Calculated properties

When Pd5Ni (P4/mmm, #123) is calculated with PET-OMat-S (machine-learned potential) (remark: without LO-TO splitting), the top optical phonon is 231 cm-1.
We ran PET-MAD-S 1.6 (machine-learned potential) on Ag2CaSnS4 (I-42m) and found that its volume is 25 Å³/atom.
When SrCaCdTeO6 (Cm, #8) is calculated with HLE16, the mean electronic relative permittivity is 3.507 and the long-wavelength refractive index (mean over directions) is 1.873.
We ran PET-OMat-S (machine-learned potential) on Ir2PtNi (I-4m2, #119) (+1.5% biaxial strain in the (001) plane, other dimensions held) (remark: without LO-TO splitting) and found that its top optical phonon is 205 cm-1.
We ran HSE on Zr2CoSi2 (C2/m, #12) (-3% uniaxial strain along [100]) and found that its density of states within about 0.2 eV of the Fermi level is 0.424 states/eV per atom, its energy relative to the unstrained cell is 11.57 meV/atom and its uniaxial stress, positive in tension is -8.113 GPa.
We ran GGA-PBEsol on Sr3SSe2 (P-3m1, #164) and found that its calculated band gap is 2.0 eV.
We ran HSE on BaCdO2 (P3121, #152) and found that its energy of formation is -1.8 eV/atom.
We ran PET-MAD-S 1.6 (machine-learned potential) on MgHgBe2Te4 (P3m1, #156) and found that its elastic constant C44 is 16.34 GPa, its Poisson's ratio (Hill average) is 0.299, its longitudinal speed of sound in a polycrystal is 3.594 km/s, its transverse speed of sound in a polycrystal is 1.925 km/s and its elastic Debye temperature is 209.8 K.